According to r2SCAN with half a core hole, the O atom (of those within 4 Å) whose 1s level changes most at an O vacancy (charge 0) in amorphous InGaO_x (In/Ga = 1/2) (remark: such values missed their lab check; a learned potential made the glass; some sites may ionize in a larger cell; some sites include a lasting rearrangement of the glass) has a center of gravity of the O K-edge absorption from 528 to 548 eV (mean of the 4 sites coordinated to 3 Ga, 1 eV broadening, energy scale calibrated to the measured ZnO peak) of 539.28 eV, a normalized first moment of the O K-edge XAS (528 to 548 eV, 1 eV broadening, aligned to the measured ZnO peak), averaged across the 9 sites with bonds to 2 In and 1 Ga of 538.73 eV, a normalized first moment of the O K-edge XAS (528 to 548 eV, 1 eV broadening, aligned to the measured ZnO peak), averaged across the 3 sites with bonds to 2 In and 2 Ga of 538.66 eV, a normalized first moment of the O K-edge XAS (528 to 548 eV, 1 eV broadening, aligned to the measured ZnO peak), averaged across the 14 sites with bonds to 1 In and 2 Ga of 539.08 eV, an O K-edge XANES onset energy shift with respect to the same atom in the defect-free host, 33-site average of -0.32 eV and a shift of the O K-edge absorption threshold with respect to the same atom in the absence of the defect, minimum across 33 sites of -0.91 eV.
At the r2SCAN with a full core hole level, a hydroxyl's O at interstitial H (charge +1) in amorphous InGaO_x (In/Ga = 3/1) (remark: such values missed their lab check; a learned potential made the glass; some sites aren't minima in HSE06; some sites include a lasting rearrangement of the glass) shows a center of gravity of the O K-edge absorption from 528 to 548 eV (mean of the 17 sites coordinated to 3 In, 1 eV broadening, energy scale calibrated to the measured ZnO peak) of 539.19 eV, a normalized first moment of the O K-edge XAS (528 to 548 eV, 1 eV broadening, aligned to the measured ZnO peak), averaged across the 3 sites with bonds to 1 In and 1 Ga of 539.27 eV, an O K-edge XANES onset energy shift with respect to the same atom in the defect-free host, 33-site average of 1.93 eV, a shift of the O K-edge absorption threshold with respect to the same atom in the absence of the defect, minimum across 33 sites of 1.18 eV, a ΔE<sub>onset</sub> (O K-edge XAS, same atom with defect minus without, max over 33 sites) of 2.40 eV and a 1σ dispersion of the change in onset position of the oxygen K absorption edge over 33 sites of 0.29 eV.
According to LAK with a full core hole on r2SCAN geometries, a hydroxyl's O at interstitial H (charge +1) in amorphous GaZnO_x (Ga/Zn = 1/1) (remark: such values missed their lab check; a learned potential made the glass; some sites include a lasting rearrangement of the glass) has a center of gravity of the O K-edge absorption from 528 to 548 eV (mean of the 6 sites coordinated to 2 Ga, 1 eV broadening, energy scale calibrated to the measured ZnO peak) of 539.70 eV, a normalized first moment of the O K-edge XAS (528 to 548 eV, 1 eV broadening, aligned to the measured ZnO peak), averaged across the 12 sites with bonds to 1 Ga and 1 Zn of 539.48 eV, a normalized first moment of the O K-edge XAS (528 to 548 eV, 1 eV broadening, aligned to the measured ZnO peak), averaged across the 9 sites with bonds to 1 Ga and 2 Zn of 539.54 eV, a center of gravity of the O K-edge absorption from 528 to 548 eV (mean of the 5 sites coordinated to 3 Zn, 1 eV broadening, energy scale calibrated to the measured ZnO peak) of 539.16 eV, an O K-edge XANES onset energy shift with respect to the same atom in the defect-free host, 32-site average of 1.77 eV and a shift of the O K-edge absorption threshold with respect to the same atom in the absence of the defect, minimum across 32 sites of 0.49 eV.
At the r2SCAN with half a core hole level, the O atom (of those within 4 Å) whose 1s level changes most at an O vacancy (charge +2) in amorphous Ga-Zn oxide (Ga:Zn = 1:2) (remark: such values missed their lab check; a learned potential made the glass; most sites include a lasting rearrangement of the glass) shows a normalized first moment of the O K-edge XAS (528 to 548 eV, 1 eV broadening, aligned to the measured ZnO peak), averaged across the 5 sites with bonds to 2 Ga and 1 Zn of 539.06 eV, a normalized first moment of the O K-edge XAS (528 to 548 eV, 1 eV broadening, aligned to the measured ZnO peak), averaged across the 4 sites with bonds to 2 Ga and 2 Zn of 539.02 eV, a normalized first moment of the O K-edge XAS (528 to 548 eV, 1 eV broadening, aligned to the measured ZnO peak), averaged across the 6 sites with bonds to 1 Ga and 2 Zn of 538.84 eV, a normalized first moment of the O K-edge XAS (528 to 548 eV, 1 eV broadening, aligned to the measured ZnO peak), averaged across the 10 sites with bonds to 1 Ga and 3 Zn of 538.83 eV, an O K-edge XANES onset energy shift with respect to the same atom in the defect-free host, 31-site average of -0.12 eV and a shift of the O K-edge absorption threshold with respect to the same atom in the absence of the defect, minimum across 31 sites of -1.10 eV.